Computed values

crystal; symmetry; system; functional; remark; result
Cs₂As₃; Fmmm, orthorhombic; -; r²SCAN+rVV10 shifted to the HSE06 gap; -; refractive index at a wavelength of 589 nm 1.60
Mn4Co5Zn; P4/mmm; -; r²SCAN+SOC; -; "magneto-crystalline anisotropy energy density K_MCA -1.21 MJ/m³; magnetocrystalline energy -0.097 meV per magnetic atom"
CaIrZn; Imma, orthorhombic; -; r²SCAN; -; "iridium electric field gradient (V_zz) -31.8 ×10²¹ V/m²; electric field gradient asymmetry η at the iridium nucleus 0.03"
2H-WS2; P63/mmc; Sb on W's site, in the growth that favours it most; r²SCAN+rVV10 with HSE06 band edges; further charges may be stable; "defect formation energy ΔH_D,q (q = 0, E_F = E_V) 3.90 eV; defect formation energy ΔH_D,q (q = -1, E_F = E_V) 4.24 eV; defect formation energy ΔH_D,q (q = -2, E_F = E_V) 5.73 eV; defect formation energy ΔH_D,q (q = -3, E_F = E_V) 7.64 eV"
TiN(001)/TiO₂(100) (rutile type); -; -; r²SCAN+rVV10; this method failed a lab check: a work of adhesion's change between two substrates; "work of separation 1.30 J m⁻²; work of adhesion (capped at twice the metal surface energy) 1.30 J m⁻²; equilibrium contact angle 98 deg"
CuNb₁₃O₃₃; C2/m, monoclinic; oxygen-site fluorine, 4i site at (0.2, 0, 0.53); r²SCAN with HSE06 band edges; "further charges may be stable; By its imaginary polar vibration the perfect crystal would distort at 0 K, and these numbers are for the undistorted form"; "transition level ε(+1/0) measured from the VBM 1.97 eV; transition level ε(+1/0) measured down from the CBM 0.00 eV"
AuV₂Te₆; C2/m, monoclinic; -; r²SCAN+rVV10; -; "gold electric field gradient (V_zz) -34.0 ×10²¹ V/m²; electric field gradient asymmetry η at the gold nucleus 0.06; Au quadrupolar coupling magnitude 449 MHz; highest ν_NQR(Au) 225 MHz"
ZnAl2Te2Se2; C2; -; r²SCAN+rVV10; -; "Zn root mean square displacement (1D RMSD) at 298 K 0.120 angstrom; Al root mean square displacement (1D RMSD) at 298 K 0.105 angstrom; Te root mean square displacement (1D RMSD) at 298 K 0.103 angstrom; Se root mean square displacement (1D RMSD) at 298 K 0.105 angstrom"